First-principles data

DD-RSH-CAM run on monoclinic HfZrO4 [P21, No. 4], C_Hf center, alloy with ordered site occupancies finished: distance from the C atom to its nearest neighbour, O (charge +1) = 1.26 Å, displacement of the C atom from the lattice site (charge +1) = 1.29 Å, distance from the C atom to its nearest neighbour, O (charge 0) = 1.26 Å, displacement of the C atom from the lattice site (charge 0) = 1.29 Å, distance from the C atom to its nearest neighbour, O (charge -2) = 1.29 Å, displacement of the C atom from the lattice site (charge -2) = 1.65 Å
r²SCAN ΔSCF run on low-density a-InGaZnO4 (ρ = 4.75 g/cm³), In atom (neighbours O at 2.05, 2.10, 2.26 and 2.40 Å; H at 1.76 Å; nearest metal Zn at 3.13 Å; 1.76 Å from the defect) at interstitial H (charge -1; as H on metal; nearest metals In at 1.8 Å, Ga at 2.7 Å, Zn at 2.8 Å, Ga at 3.1 Å and In at 3.3 Å) (remark: not checked against measurements; a learned potential made the glass; usually not the lowest form at this charge; without the cell's charged background, about 0.2 eV higher per unit of positive charge) finished: core-level In 3d binding-energy shift (relative to its element's mean in the defect-free film) = 0.15 eV
B2GP-PLYP-D3(BJ)//ωB97X-D3(BJ) run on vapor-phase elimination of atomic O from BOF to give BF (remark: not checked against measurements) finished: bond dissociation energy at 0 K = 7.46 eV
HSE06 on r²SCAN geometries run on In-Ga-Zn oxide (amorphous, 1:3:2 metal atomic ratio), Ga atom (bonded to 4 O; 3.91 Å from the defect) at an O vacancy (charge 0; the missing O was bonded to 1 In, 1 Ga and 1 Zn; nearest metals Zn at 1.7 Å, In at 2.0 Å, Ga at 2.6 Å, Zn at 3.2 Å and Ga at 3.6 Å) (remark: such values missed their lab check; a learned potential made the glass; the sign means little, as η is near 1) finished: quadrupole coupling C_Q of ⁷¹Ga = -11.9 MHz
B2GP-PLYP-D3(BJ)//ωB97X-D3(BJ) run on the gas-phase dissociative ionization e⁻ + Ru(dmae) → Ru + dmae⁺ (rearranged) + 2 e⁻, dmae: 2-dimethylaminoethoxo (remark: not checked against measurements; a ground state's spin is unsure; spin-contaminated; an atom's spin-orbit lowering may be too small) finished: thermochemical threshold energy at 0 K = 8.07 eV
PBE0-D3(BJ)//ωB97X-D3(BJ) run on gaseous SiFCl, name: chlorofluorosilylene (remark: this method's mean absolute error is over its lab check's limit) finished: adiabatic electron affinity = 0.90 eV
ωB97M-V/C-PCM//B3LYP-D4 run on the aqueous reaction CH3C(O)OOH + SiH2(OH)(SiH2OH) → CH3COOH + SiH2(OH)(OSiH2OH), undissociated molecules at 1 mol/L in pure water, no explicit solvent (remark: checked against only a few measurements) finished: Gibbs energy of reaction at 25 °C = -574.4 kJ/mol
ωB97M-V//ωB97X-D3(BJ) run on gas-phase dissociative ionization e⁻ + AlMeEt → AlEt⁺ + CH3 + 2 e⁻ (remark: not checked against measurements) finished: thermochemical threshold energy at 0 K = 9.24 eV
ωB97M-V/SMD//B3LYP-D4 run on Si–Ge bond cleavage in SiH2(GeH3)-GeH3 (a cluster model of SiGe) by HF2⁻ in aqueous solution, 1 M etchant, 3 more waters treated explicitly, associative channel (remark: this method missed its lab check) finished: Gibbs energy of the reactant complex relative to the separated reactants (25 °C) = 29.3 kJ/mol, Gibbs energy of the first transition state relative to the separated reactants (Si-F forms, 25 °C) = 57.7 kJ/mol, Gibbs energy of the first intermediate relative to the separated reactants (adduct, 25 °C) = 55.2 kJ/mol, Gibbs energy of the second intermediate relative to the separated reactants (with the bond broken and a new group on the center, 25 °C) = 72.3 kJ/mol, Gibbs energy of the third transition state relative to the separated reactants (Si-F forms and H transfer, 25 °C) = 74.4 kJ/mol, Gibbs energy of the third intermediate relative to the separated reactants (with the bond broken and a new group on the center, 25 °C) = 72.2 kJ/mol
harmonic transition-state theory on optB88-vdW//rev-vdW-DF2 run on MoO(CH3)F3* → MoOF3* + CH3* on Mo(110) (remark: the same calculation in rev-vdW-DF2 missed its lab check on barriers) finished: log10 of the forward rate constant in s⁻¹ (200 °C) = 10.1, log10 of the forward rate constant in s⁻¹ (300 °C) = 10.7, log10 of the forward rate constant in s⁻¹ (400 °C) = 11.1, log10 of the backward rate constant in s⁻¹ (300 °C, per site at unit coverages) = 4.2
r²SCAN+rVV10//rev-vdW-DF2 run on IrO3 adsorbed on the Ir (211) facet (remark: the same calculation in rev-vdW-DF2 missed its lab check) finished: adsorption energy (negative if bound) = -5.10 eV, formation energy (against Ir(s), H2O(g) and H2(g)) = 2.12 eV
ωB97M-V/SMD//B3LYP-D4 with 12 explicit outer waters plus a DLPNO-CCSD(T) correction found without them run on solution-phase reaction HF + [MoOF5(OH)]²⁻ → H2O + [MoOF6]²⁻ (solvent: water) (remark: not checked against measurements, and ωB97M-V/SMD's mean absolute error on binding constants is 1.8 log units) finished: log10 of the equilibrium constant at 25 °C = 5.1
PBEsol ΔSCF on HSE06 geometries run on SiO2 on Si0.75Ge0.25(110) pseudomorphic to Si, Si atom (bonded to 4 O at 1.60 to 1.62 Å; 3.9 Å into the amorphous SiO2 from the interface) in a stack (remark: atoms' shifts narrowly missed their lab check; one small model of the interface; the frozen core made Si's shifts 12% too large in test molecules; includes this model's interface dipole) finished: core-level Si 2p binding-energy shift (relative to the mean line inside the Si0.75Ge0.25) = 3.46 eV, initial-state part of the Si 2p shift (relative to the mean line inside the Si0.75Ge0.25) = 1.12 eV, final-state (screening) part of the Si 2p shift (relative to the mean line inside the Si0.75Ge0.25) = 2.34 eV
ωB97M-V//ωB97X-D3(BJ) run on gas-phase dissociation GaBr3(NHMe2)⁻ → GaBr3⁻ + HNMe2 (remark: not checked against measurements) finished: dissociation energy at 0 K = 0.42 eV
B2GP-PLYP-D3(BJ)//ωB97X-D3(BJ) run on dissociative ionization of gaseous WCl5(C2H4) by electron impact to give WCl5 + C2H4⁺ + 2 e⁻ (remark: not checked against measurements) finished: thermochemical threshold energy at 0 K = 10.68 eV
r²SCAN+rVV10 run on bare (111) face of platinum, reaction MoOF4 → MoF4* + O*, lateral cell area: 1.07 nm² (remark: its electronic state is in doubt) finished: Bader charge of the reacting Mo atom at the transition state = 2.57 e, Bader charge of the reacting O atom at the transition state = -0.81 e